DFT results

When the dissociation of adsorbed SiFCH<sub>3</sub> into adsorbed CH<sub>3</sub> and SiF on the Si-terminated Mo<sub>3</sub>Si(110) surface is calculated with rev-vdW-DF2 (remark: this method missed its lab check), the E<sub>TS</sub> − E<sub>IS</sub>, with the adsorbed reactant as initial state is 1.03 eV.
We ran optB88-vdW//rev-vdW-DF2 on SiF2I2* → SiFI2* + F* on Co/Si-terminated CoSi(100) (remark: the same calculation in rev-vdW-DF2 missed its lab check; only an estimate, as no saddle converged) and found that its E<sub>TS</sub> − E<sub>IS</sub>, with the adsorbed reactant as initial state is 0.56 eV and its TS energy vs. gas-phase reactant is -0.72 eV.
We ran RPBE//rev-vdW-DF2 on the loss of one O atom from adsorbed CCCH<sub>2</sub>CH(O)O to the W(110) surface, leaving CCCH<sub>2</sub>CHO* and O* and found that its E<sub>TS</sub> − E<sub>IS</sub>, with the adsorbed reactant as initial state is 0.52 eV.
We ran rev-vdW-DF2 on the surface reaction CH<sub>2</sub>N* → CH<sub>2</sub>* + N* on the Al-terminated γ-TiAl(110) surface (remark: this method missed its lab check) and found that its E<sub>TS</sub> − E<sub>IS</sub>, with the adsorbed reactant as initial state is 1.23 eV.
When H transfer to the surface, AlH<sub>2</sub>(CH<sub>3</sub>CH(CH<sub>3</sub>)O)* → AlH(CH<sub>3</sub>CH(CH<sub>3</sub>)O)* + H*, on Al-terminated Al<sub>3</sub>Ti(110) is calculated with optB88-vdW//rev-vdW-DF2 (remark: the same calculation in rev-vdW-DF2 missed its lab check), the E<sub>TS</sub> − E<sub>IS</sub>, with the adsorbed reactant as initial state is 0.39 eV and the TS energy vs. gas-phase reactant is -1.99 eV.
We ran rev-vdW-DF2 on N<sub>2</sub>H<sub>4</sub>* → NH<sub>2</sub>NH* + H* on Ir(111) precovered with 7.8 NH/nm² (surface cell area 1.03 nm²) (remark: this method missed its lab check on clean surfaces' barriers; the layer rearranges into a higher form than its reference, and a lower one may exist) and found that its E<sub>TS</sub> − E<sub>IS</sub>, with the adsorbed reactant as initial state is 0.89 eV and its reverse activation barrier from the separately adsorbed products is 0.90 eV.
When Ni(CH<sub>3</sub>NC(CH<sub>3</sub>)NCH<sub>2</sub>)(Me-amd)_ad → Ni(Me-amd)_ad + CH<sub>3</sub>NC(CH<sub>3</sub>)NCH<sub>2</sub>_ad on a NiSi(111) slab with a mixed Ni/Si top layer (Me-amd: N,N'-dimethylacetamidinate) is calculated with r²SCAN+rVV10//rev-vdW-DF2 (remark: the same calculation in rev-vdW-DF2 missed its lab check; the barrier may be far too high, as the path may not begin at the reactant's lowest pose), the E<sub>TS</sub> − E<sub>IS</sub>, with the adsorbed reactant as initial state is 1.17 eV.
We ran rev-vdW-DF2 on the reaction CCHCHCO* → CCHCHC* + O* on Rh(211) (remark: this method missed its lab check) and found that its E<sub>TS</sub> − E<sub>IS</sub>, with the adsorbed reactant as initial state is 0.98 eV.
When hydrogen loss from the Cp ligand on Al/Ir-terminated IrAl(110) (C₅H₅* → cyclo[CCHCHCHCH]* + H*) is calculated with RPBE//rev-vdW-DF2, the E<sub>TS</sub> − E<sub>IS</sub>, with the adsorbed reactant as initial state is 0.85 eV.
We ran optB88-vdW//rev-vdW-DF2 on the decomposition of adsorbed AlO to Al and O adatoms over aluminum-terminated RuAl(100) (remark: the same calculation in rev-vdW-DF2 missed its lab check) and found that its E<sub>TS</sub> − E<sub>IS</sub>, with the adsorbed reactant as initial state is 1.17 eV.
When RuF4* → RuF3* + F* on Ru(0001) is calculated with RPBE//rev-vdW-DF2, the E<sub>TS</sub> − E<sub>IS</sub>, with the adsorbed reactant as initial state is 0.02 eV.
We ran rev-vdW-DF2 on the reaction Ti(N(CH3)2)Cl* → TiCl* + N(CH3)2* on Si-terminated C54-TiSi2(111) (remark: this method missed its lab check) and found that its E<sub>TS</sub> − E<sub>IS</sub>, with the adsorbed reactant as initial state is 0.15 eV.
We ran RPBE//rev-vdW-DF2 on the reaction HCl* → Cl* + H* on Mo/N-terminated β-Mo2N(001) and found that its E<sub>TS</sub> − E<sub>IS</sub>, with the adsorbed reactant as initial state is 0.05 eV and its TS energy vs. gas-phase reactant is 0.09 eV.
We ran RPBE//rev-vdW-DF2 on the reaction Zn(Me-amd)* → Zn* + Me-amd* on Cu(111) (Me-amd: N,N'-dimethylacetamidinate) (remark: the saddle has no imaginary mode on a rigid slab) and found that its E<sub>TS</sub> − E<sub>IS</sub>, with the adsorbed reactant as initial state is 0.39 eV.
We ran optB88-vdW//rev-vdW-DF2 on the dissociation of adsorbed Nb(CH<sub>3</sub>)<sub>2</sub>Cl<sub>2</sub> into adsorbed Nb(CH<sub>3</sub>)Cl<sub>2</sub> and CH<sub>3</sub> on the Si-terminated NbSi<sub>2</sub>(10-12) surface (remark: the same calculation in rev-vdW-DF2 missed its lab check; the surface itself rearranges; only an estimate, as no saddle converged) and found that its E<sub>TS</sub> − E<sub>IS</sub>, with the adsorbed reactant as initial state is 0.01 eV.
When the reaction NH* → H* + N* on N/Ti-terminated TiN(100) is calculated with r²SCAN+rVV10//rev-vdW-DF2 (remark: the same calculation in rev-vdW-DF2 missed its lab check), the E<sub>TS</sub> − E<sub>IS</sub>, with the adsorbed reactant as initial state is 2.49 eV.